| Crystal | Space group | Method | E_f [eV atom⁻¹] |
|---|---|---|---|
| monoclinic In3AlNP3 | Cm | PET-OMat-S (machine-learned potential) | -0.18 |